NH₂/H-terminated Si(100)-(2×1) (one of each per dimer, all NH₂ on the same side of the dimer row), C atom (bonded to 3 H and In; one of 3 alike) of intact adsorbed InMe3, surface concentration Γ = 0.85 nm⁻²
functional: PBEsol ΔSCF on r2SCAN+rVV10 geometries
remark: not checked against measurements
C 1s core-level shift relative to C bonded to 3 H and In in gas-phase InMe3: -2.05 eV

(101)-oriented α-cristobalite SiO₂ with a single-silanol surface concentration of 4.9 × 10¹⁴ cm⁻², C atom (in C6H14O3V; bonded to 3 H and C; one of 4 alike) of the adsorbed product of the step O-H* + VO(OiPr)3 → O-VO(OiPr)2* + iPrOH, surface concentration Γ = 0.61 nm⁻²
functional: r2SCAN ΔSCF on r2SCAN+rVV10 geometries
remark: not checked against measurements; the product may have lower forms
core-level C 1s binding-energy shift (relative to C bonded to 3 H and C in gaseous VO(OiPr)3): 0.21 eV
initial-state part of the C 1s shift (relative to C bonded to 3 H and C in gaseous VO(OiPr)3): 0.62 eV
final-state (screening) part of the C 1s shift (relative to C bonded to 3 H and C in gaseous VO(OiPr)3): -0.41 eV